Calculated properties

| Crystal | Space group | Method | Result | expt. |
|---|---|---|---|---|
| trigonal AlFeH$_{6}$K | P312 | r2SCAN | quadrupole coupling size (H) 0.062 MHz; highest NQR line (H) 0.061 MHz | - |
| RhKRb2Cl6 | P-3m1 | r²SCAN+rVV10 | electron density of states mass 4.7 m_e; effective density of conduction states at 300 K 2.5e+20 per cm³; distance to the next conduction band 0.28 eV; hole mass 8.2 m_e; hole density of states mass 17 m_e; effective density of valence states at 300 K 1.8e+21 per cm³ | - |
| trigonal bismuth oxide | P$\bar{3}$m1 | r2SCAN | energy above hull 104 meV/atom; cohesive energy 3.80 eV/atom; density 10.1 g/cm³; formation energy with spin-orbit coupling -0.987 eV/atom | Bi2O3 (P21/c): cohesive energy 3.61 eV per atom (heats of formation), formation enthalpy -584 kJ/mol; Bi2O3 (α (bismite), P21/c): density 9.37 g/cm³ (calculated from unit cell, X-ray density) |
| orthorhombic Ge$_{3}$Pt$_{2}$Sc$_{2}$ | Cmcm | r2SCAN | interband ε2 (0.5 eV) 40; interband ε2 (0.75 eV) 25; interband ε2 (1 eV) 22; interband ε2 (1.25 eV) 20; interband ε2 (1.5 eV) 20; interband ε2 (2 eV) 23 | - |
| Ce3Si2S8I | C2/c | r2SCAN | electron density of states mass 31 m_e; effective density of conduction states at 300 K 4.4e+21 per cm³; distance to the next conduction band of its spin 0.00 eV; distance to the conduction bottom of the other spin 0.08 eV; hole density of states mass 22 m_e; effective density of valence states at 300 K 2.6e+21 per cm³ | - |
| Ba8PtAu4 | R-3m | r2SCAN | resistivity times mean free path along worst axis 60.5 ×10⁻¹⁶ Ω m² | - |
| Sr2NiPtO6 | P21/c | r²SCAN+U | states at Fermi level with spin-orbit coupling 0.30 per eV per atom | - |
| tetragonal Pt$_{4}$Si$_{3}$SnSr$_{2}$ | P$\bar{4}$m2 | r2SCAN | nearest neighbours (Pt–Si) 2.43 Å; nearest neighbours (Pt–Sn) 2.62 Å; nearest neighbours (Sr–Pt) 3.30 Å | - |
| low-temperature La$_{2}$O$_{6}$W | - | r2SCAN | nearest neighbours (W–O) 1.78 Å; nearest neighbours (La–O) 2.32 Å | - |
| rhombohedral manganese dioxide | R$\bar{3}$m | r²SCAN+U+rVV10 | energy of formation -1.76 eV per atom | MnO2 (pyrolusite, P42/mnm): formation enthalpy -520.9 kJ/mol (298 K) |
| tetragonal Cu$_{2}$N$_{4}$Sr$_{5}$ | P4/ncc | r2SCAN | energy of formation -0.62 eV per atom | - |
| LiTl2CoF6 | Immm | r²SCAN+U | distance to the next valence band of its spin 0.01 eV | - |